Calculated properties

LDA predicts that CoSc3Zn2 in P4/mmm has a magnetization M of 0.00 Bohr magnetons per atom. PBEsol+SOC gives calcium manganite in Pm-3m (remark: not the ground state) a magnetization M of 0.60 Bohr magnetons per atom. BLYP gives CrO6RhTl in P312 (remark: doubtful) a magnetization M of 0.01 Bohr magnetons per atom. PBEsol gives ordered Fe3Sn0.5Si0.5 in P4/mmm (ferromagnetic) a magnetization M of 1.38 Bohr magnetons per atom. HSE06 predicts that Ca2O6PtRu in C2/m has a magnetization M of 0.20 Bohr magnetons per atom. WC gives Mn3Sn2Se2 in R-3m a magnetization M of 0.73 Bohr magnetons per atom. HSE06 gives Br2Cl4K2Mn in I4/mmm (uniaxial strain ∥ [001]: +2.4%, transverse dimensions constant) a magnetization M of 0.33 Bohr magnetons per atom. PBEsol predicts that Fe2Ni3Pt in R-3m has a magnetization M of 1.24 Bohr magnetons per atom. PBEsol predicts that GaLiMn2O6 in R3 ((0001)-layered antiferromagnetic order) has a magnetization M of 0.00 Bohr magnetons per atom. r2SCAN gives GdRbTe2 in R-3m a magnetization M of 1.75 Bohr magnetons per atom. HSE12 predicts that BaFe4O7 in P63/m (+2.25% uniaxial strain along [1-100]) (remark: not the ground state) has a magnetization M of 1.67 Bohr magnetons per atom. r2SCAN predicts that Fe6HfIr in P4/mmm has a magnetization M of 1.92 Bohr magnetons per atom. PBEsol gives CoIrRu4 in P3m1 (uniaxial strain ∥ [11-20]: -2.4%) a magnetization M of 0.20 Bohr magnetons per atom. PBEsol+SOC gives Ag3Al3Co2 in P4/mmm (under an applied pressure of 10 GPa) a magnetization M of 0.09 Bohr magnetons per atom. r2SCAN predicts that CaFeTeO6 in P312 (spins parallel) (remark: doubtful: the cell isn't fully relaxed) has a magnetization M of 0.22 Bohr magnetons per atom. HSE06 predicts that Co3IrNi in Imm2 (under biaxial strain of +2% in the (010) plane) has a magnetization M of 0.00 Bohr magnetons per atom.